DFT results

With mBEEF, we obtain for TiSn$_{2}$O$_{4}$ (space group P4$_{2}$/mbc, tetragonal) (+3% [110] uniaxial strain, lateral dimensions fixed) a mean electron effective mass of 1.26 m_e. With MACE-MPA-0 (machine-learned potential), we obtain for AlLiAgSc (space group F$\bar{4}$3m, cubic) a longitudinal speed of sound in a polycrystal of 5.187 km/s, a transverse speed of sound in a polycrystal of 2.920 km/s and an elastic Debye temperature of 374.8 K. With LDA, we obtain for Nb$_{2}$Se$_{5}$ (space group C2/m, monoclinic) a density of states within about 0.4 eV of the Fermi level of 0.419 states/eV per atom. Calculations on Ni$_{5}$GeSi (space group P4/mmm, tetragonal) ((110) plane strained biaxially by -1%) with r²SCAN yield a strain normal to the (110) plane of 0.946 %. With v2-sregTM, we obtain for TiCu2Al (space group P4/mmm) a density of states within about 0.2 eV of the Fermi level of 0.532 states/eV per atom, a mean Fermi velocity of 5.358 10⁵ m/s, a spin polarisation near the Fermi level of 12.15 % and a largest spin moment on one atom of 0.615 μB. With MACE-MPA-0 (machine-learned potential), we obtain for Ag$_{6}$CaGe$_{2}$ (space group P4/mmm, tetragonal) (remark: without LO-TO splitting) a highest zone-center phonon frequency of 224 cm-1. Calculations on pentatungsten trisilicide (space group I4/mcm, tetragonal) with r²SCAN yield a lattice constant a of 9.623 Å, a lattice constant c of 4.935 Å, a density of 14.59 g/cm³, a mean distance to the nearest neighbour of 2.511 Å, a shortest distance from W to its first shell of neighbours of 2.467 Å and a longest distance from W to its first shell of neighbours of 3.213 Å. Experimentally, it has a = 9.64 Å (tetragonal) and a density of 14.4 g/cm³ (298 K). Calculations on FeCrSr$_{4}$O$_{6}$ (space group C2/m, monoclinic) (uniaxially strained by +1.6% along [001]) with r2SCANh yield a net magnetic moment of 0.00 μB/atom. Calculations on Hf$_{4}$Ba$_{5}$O$_{13}$ (space group I4/mmm, tetragonal) (uniaxially strained by -2% along [001]) with HSE06 yield a calculated band gap of 5.06 eV. Calculations on Lu$_{3}$CaSe$_{4}$ (space group Cmmm, orthorhombic) with PBEsol yield an elastic Debye temperature of 264.9 K. Calculations on Zn$_{2}$MgO$_{3}$ (space group I$\bar{4}$m2, tetragonal) ((110) plane strained biaxially by +1%) with PBEsol yield a lowest optical phonon at the zone centre (negative if imaginary) of 114.7 cm⁻¹, a mean electronic relative permittivity of 4.235 and a long-wavelength refractive index (mean over directions) of 2.058. Calculations on Al$_{4}$PAsSb$_{2}$ (space group Amm2, orthorhombic) (at 1 gigapascals) with B3PW91 yield a calculated smallest direct gap of 1.739 eV. Calculations on AlMgYLa (space group P4mm, tetragonal) with HSE06 (remark: doubtful: it includes the strain energy of another functional's geometry) yield a formation energy of -0.34 eV/atom. Calculations on NbCu3 (space group Pm-3m) (on the lattice of NbRu3) with LDA (remark: doubtful) yield a net magnetic moment of 0.00 μB/atom. With PBEsol, we obtain for Fe$_{4}$Sr$_{2}$GeP$_{3}$ (space group Amm2, orthorhombic) a density of states within about 0.2 eV of the Fermi level of 0.508 states/eV per atom. With PBEsol, we obtain for YTeS (space group Cm, monoclinic) a lowest optical phonon at the zone centre (negative if imaginary) of 59.85 cm⁻¹. Calculations on Mg5STe4 (space group Imm2) with PET-OMat-S+D3(BJ) (machine-learned potential) yield a lowest optical phonon at the zone centre (negative if imaginary) of 36.08 cm⁻¹. With PET-MAD-S 1.6 (machine-learned potential), we obtain for CdPb$_{6}$STe$_{6}$ (space group R3m, rhombohedral) ((0001) plane strained biaxially by +1%) a volume of 33.1 Å³/atom. With r2SCAN+rVV10, we obtain for Co3Zn2Ge (space group P-3m1) a density of states within about 0.2 eV of the Fermi level of 0.373 states/eV per atom. With mBJ, we obtain for thallium manganese fluoride (space group Pm$\bar{3}$m, cubic) (uniaxially strained by +1% along [001]) a net magnetic moment of 0.00 μB/atom. With PBEsol, we obtain for PtNi$_{3}$Ti$_{3}$Sb$_{4}$ (space group Cm, monoclinic) a formation energy of -0.63 eV/atom. Calculations on NbNi5 (space group F-43m) (at 6 GPa) with PBEsol yield a density of states within about 0.2 eV of the Fermi level of 0.729 states/eV per atom. Calculations on Hg2SnSTeSe (space group Cmcm) with HSEsol yield a calculated band gap of 0.00 eV. Calculations on Au$_{2}$Cu$_{2}$Ni$_{5}$ (space group Immm, orthorhombic) ((001) plane strained biaxially by +2%) with BEEF-vdW yield a net magnetic moment of 0.20 μB/atom. With r2SCAN+rVV10, we obtain for Sn$_{4}$Ga$_{3}$AlS$_{4}$ (space group Pm, monoclinic) (remark: doubtful: the cell's symmetry or starting geometry may have kept it from a lower structure) a density of states within about 0.4 eV of the Fermi level of 0.279 states/eV per atom. With PET-OMat-S (machine-learned potential), we obtain for Ba$_{4}$SbTe$_{2}$I (space group P2, monoclinic) a shear modulus (Hill average) of 13.92 GPa, a Young's modulus (Hill average) of 34.93 GPa, a highest zone-centre vibration of the computed cell of 118.6 cm⁻¹, an energy relative to the I4/mmm order of -4.093 meV/atom, a Poisson's ratio (Hill average) of 0.255 and a longitudinal speed of sound in a polycrystal of 2.966 km/s. Calculations on NaBeSb (space group P4/nmm) with MS2 (remark: doubtful: it includes the strain energy of another functional's geometry) yield a formation energy of -0.18 eV/atom. Calculations on NbV$_{2}$CrN$_{4}$ (space group R3m, rhombohedral) with MACE-MPA-0 (machine-learned potential) yield a lowest optical phonon at the zone centre (negative if imaginary) of 39.55 cm⁻¹. With GLLB-SC, we obtain for Mg$_{6}$S$_{5}$Se (space group C2/m, monoclinic) a calculated smallest direct gap of 5.133 eV. Calculations on Sc3C2 (space group P-3m1) with PBEsol yield a volume of 16.1 Å³/atom. Calculations on VTaIn$_{6}$O$_{8}$ (space group Pmm2, orthorhombic) with HSE06 yield a calculated smallest direct gap of 2.234 eV. Calculations on hafnium diselenide (space group Pa$\bar{3}$, cubic) with HSE06+D3(BJ) yield a volume of 22.7 Å³/atom.